ordered Cd0.25Zn0.375Hg0.375S0.75Se0.25 [P1]
functional: hybrid DFT (HSE06)
remark: doubtful: it includes the strain energy of another functional's geometry
formation energy referenced to the Cm phases of CdZn3S3Se and CdHg3S3Se: 1.284 meV atom⁻¹

Be4NaAs3 [P4/mmm], neutral interstitial H, 64-atom supercell, elemental reference states
functional: r2SCAN+D3(BJ)
remark: doubtful: it includes the strain energy of another functional's geometry
formation energy: 2.3 eV

ordered WS0.5SeTe0.5 [P3m1], neutral Se on the W site (next to 3 S and 3 Se), 24 atoms/cell
functional: HSE06+D3(BJ)
remark: doubtful
calculated largest spacing between adjacent energy levels near the Fermi level: 0.571 eV

AlZnCoRh(110) surface [F-43m], d_slab = 4.1 Å
functional: PBEsol+SOC
DOS near EF (about ±0.2 eV): 1.315 states/eV per atom
maximum local spin moment: 1.238 Bohr magnetons
max. abs. orbital moment on a single atom: 0.159 Bohr magnetons